Computed values

low-density non-crystalline InGaZnO4 (mass density 5.53 g/cm³), Zn atom (neighbours O at 1.92, 1.92, 1.92 and 2.27 Å; nearest metal Ga at 3.09 Å; 2.8 Å from the defect) at interstitial H (charge +1; as a hydroxyl; nearest metals In at 2.6 Å, In at 2.6 Å, Zn at 2.8 Å, Ga at 3.0 Å and Ga at 3.0 Å)
functional: HSE06 on r2SCAN geometries
remark: such values missed their lab check; a learned potential made the glass
⁶⁷Zn quadrupole coupling constant (C_Q): 33.1 MHz
EFG asymmetry parameter η: 0.19

quartz (SiO2) in P3221, No. 154, O–Ge defect pair (O_i–Ge_Si), charge -2, atom: Ge with 5 O at 1.79 to 1.86 Å, part of the defect
functional: HSE06 ΔSCF on r2SCAN geometries
remark: such values missed their lab check
Ge 2p XPS chemical shift vs. Ge on the Si site (q = 0): -3.27 eV

m-HfO2, P at the O position, charge 0, spin 1/2, on the O site with 3 Hf at a mean 2.08 Å, about C1 symmetry, nucleus: Hf with 6 O at 2.03 to 2.24 Å and 1 P at 2.75 Å, 2.75 Å from the atom with the most spin
functional: DD-PBE0 on HSE06 geometries
remark: this charge is never the stable one; the isotropic part lacks core polarization
isotropic component of the ¹⁷⁷Hf hyperfine tensor: 23.1 MHz
¹⁷⁷Hf dipolar HFC A_dip (A∥ = A_iso + 2A_dip): 3.02 MHz

the reaction Ru(acac)3* → Ru(acac)2* + acac* on Ru(0001) precovered with 0.6 acac per nm², 1.59 nm² cell, acac: acetylacetonate
functional: rev-vdW-DF2
remark: this method missed its lab check on clean surfaces' barriers; the barrier may be too high, as the path starts above the reactants' lowest state; DFT didn't follow the whole path; the clean surface's value is doubtful
transition-state energy relative to that on the clean surface, both referenced to the gas phase: 0.84 eV